{"formula": "initially adsorbate-free TiN(100) slab with Cl added at an areal density of 11.2 nm⁻²", "case": "recoil ejection of Cl from the surface, 3.312 eV Cl recoil perpendicular to and away from the surface, outermost site, 1 Cl–Ti surface bond, cell area 0.71 nm², 0 K, one run", "xc": "r²SCAN molecular dynamics", "remark": "the fragment may still share charge with the slab where its flight was stopped", "magnetic moment within the Cl's atomic spheres (at 14.25 fs) [μB]": 0.00, "magnetic moment within the Cl's atomic spheres (at 27.6 fs) [μB]": 0.00, "magnetic moment within the Cl's atomic spheres (at 47.24 fs) [μB]": 0.24, "magnetic moment within the Cl's atomic spheres (at 72.51 fs) [μB]": 0.38}
{"formula": "bare buckled-dimer Si(100)-p(2×2) + Cl (13.5 nm⁻²)", "case": "recoil ejection of Cl from the surface, 5.748 eV Cl recoil perpendicular to and away from the surface, outermost site, 1 Cl–Si surface bond, cell area 1.18 nm², 0 K, one run", "xc": "r²SCAN molecular dynamics", "magnetic moment within the Cl's atomic spheres (at 9.63 fs) [μB]": 0.00, "magnetic moment within the Cl's atomic spheres (at 21.14 fs) [μB]": 0.00, "magnetic moment within the Cl's atomic spheres (at 35.3 fs) [μB]": 0.00, "magnetic moment within the Cl's atomic spheres (at 50.11 fs) [μB]": 0.00, "magnetic moment within the Cl's atomic spheres (at 72.48 fs) [μB]": 0.47, "magnetic moment within the Cl's atomic spheres (at 104.28 fs) [μB]": 0.54}
{"formula": "surface obtained by adding 3.9 Cl atoms per nm² to bare Cu(100)", "case": "recoil ejection of Cl from the surface, outermost Cl atom with 4 Cl-Cu bonds to the surface, 3.758 eV recoil along the outward surface normal, 1.01 nm² cell, 0 K, single trajectory", "xc": "r²SCAN molecular dynamics", "remark": "the fragment may still share charge with the slab where its flight was stopped", "magnetic moment within the Cl's atomic spheres (at 13.26 fs) [μB]": 0.00, "magnetic moment within the Cl's atomic spheres (at 24.61 fs) [μB]": 0.00, "magnetic moment within the Cl's atomic spheres (at 40.57 fs) [μB]": 0.00, "magnetic moment within the Cl's atomic spheres (at 60.02 fs) [μB]": 0.00, "magnetic moment within the Cl's atomic spheres (at 79.22 fs) [μB]": 0.30}
{"formula": "Si0.5Ge0.5(100)-(2×1), with one H on each dimer atom, then modified (H replaced by Cl: 6.5 per nm²)", "case": "recoil ejection of Cl from the surface, 4.014 eV Cl recoil perpendicular to and away from the surface, outermost site, 1 Cl–Ge surface bond, cell area 1.22 nm², 0 K, one run", "xc": "r²SCAN molecular dynamics", "magnetic moment within the Cl's atomic spheres (at 13.19 fs) [μB]": 0.00, "magnetic moment within the Cl's atomic spheres (at 25.17 fs) [μB]": 0.00, "magnetic moment within the Cl's atomic spheres (at 43.24 fs) [μB]": 0.00, "magnetic moment within the Cl's atomic spheres (at 66.26 fs) [μB]": 0.44, "magnetic moment within the Cl's atomic spheres (at 94.08 fs) [μB]": 0.50}
{"formula": "β-Si3N4(0001) with 6.0 Cl and 6.0 NH per nm²", "case": "recoil ejection of Cl from the surface, 5.867 eV Cl recoil perpendicular to and away from the surface, outermost site, 1 Cl–Si surface bond, cell area 1.50 nm², 0 K, one run", "xc": "r²SCAN molecular dynamics", "remark": "the fragment may still share charge with the slab where its flight was stopped", "magnetic moment within the Cl's atomic spheres (at 10.3 fs) [μB]": 0.00, "magnetic moment within the Cl's atomic spheres (at 20.8 fs) [μB]": 0.00, "magnetic moment within the Cl's atomic spheres (at 32.8 fs) [μB]": 0.00, "magnetic moment within the Cl's atomic spheres (at 46.3 fs) [μB]": 0.00, "magnetic moment within the Cl's atomic spheres (at 64.3 fs) [μB]": 0.31}